DFT results

Within MACE-MPA-0 (machine-learned potential), Fe2CoNi (P-6m2) is found to have a shear modulus (VRH average) of 31.05 GPa, a Hill Young's modulus E_H of 86.88 GPa, a C11 of 188.4 GPa, a C12 of 152.7 GPa, a C13 of 85.02 GPa and a C33 of 270.9 GPa.
Within SevenNet-0 (machine-learned potential), Cr5Rh (P4/mmm) is found to have a shear modulus (VRH average) of 53.17 GPa, a Hill Young's modulus E_H of 147.7 GPa, a C11 of 291.5 GPa, a C12 of 172.1 GPa, a C13 of 185.7 GPa and a C33 of 340.7 GPa.
Within MACE-MPA-0 (machine-learned potential), Ir2Bi5O12 (C2/m) is found to have a shear modulus (VRH average) of 36.20 GPa, a Hill Young's modulus E_H of 97.22 GPa, a Poisson's ratio (Hill) of 0.343, a polycrystalline P-wave velocity of 4.000 km/s, a transverse elastic wave velocity in the polycrystal of 1.956 km/s and a Debye temperature (elastic) of 265.4 K.
Cs2MgGeS4 (I-42m) was studied in PET-MAD-S 1.6 (machine-learned potential), where its shear modulus (VRH average) equals 13.51 GPa, its Hill Young's modulus E_H equals 34.57 GPa, its C11 equals 46.63 GPa, its C12 equals 10.20 GPa, its C13 equals 6.84 GPa and its C33 equals 107.4 GPa.
Cd2Zn2SeTe3 (Pmm2) was studied in PET-OMat-S+D3(BJ) (machine-learned potential), where its shear modulus (VRH average) equals 17.34 GPa, its Hill Young's modulus E_H equals 46.19 GPa, its highest Γ-point phonon frequency of the simulation cell equals 187.4 cm⁻¹, its energy difference ΔE with respect to the Fmm2 ordered configuration equals 2.490 meV atom⁻¹, its Poisson's ratio (Hill) equals 0.332 and its polycrystalline P-wave velocity equals 3.481 km/s.
Tl2MnSnTe4 (I-42m) was studied in HSE06, where its shear modulus (VRH average) equals 11.82 GPa, its Hill Young's modulus E_H equals 29.78 GPa, its highest spin moment of any atom equals 4.641 μ_B, its Poisson's ratio (Hill) equals 0.259, its polycrystalline P-wave velocity equals 2.314 km/s and its transverse elastic wave velocity in the polycrystal equals 1.319 km/s.
FeNi5 (Cmmm) was studied in MEAM (force field), where its shear modulus (VRH average) equals 88.86 GPa, its Hill Young's modulus E_H equals 229.5 GPa, its Poisson's ratio (Hill) equals 0.291, its polycrystalline P-wave velocity equals 5.895 km/s, its transverse elastic wave velocity in the polycrystal equals 3.199 km/s and its Debye temperature (elastic) equals 475.9 K.
In2Tl2Al3Sb7 (R3m) was studied in PET-OMat-S (machine-learned potential), where its shear modulus (VRH average) equals 18.32 GPa, its Hill Young's modulus E_H equals 47.53 GPa, its C11 equals 66.38 GPa, its C12 equals 25.97 GPa, its C13 equals 22.92 GPa and its C33 equals 75.07 GPa.